{"formula": "indium nitride", "case": "nitrogen monovacancy (V_N), charge +1", "xc": "hybrid DFT (HSE06)", "remark": "a lower structure may have been missed; this charge state may not be the stable one", "indium–vacancy separation for the 3 closest indium atoms [angstrom]": 2.16, "vacancy–In distance (4th nearest In atom) [angstrom]": 2.21}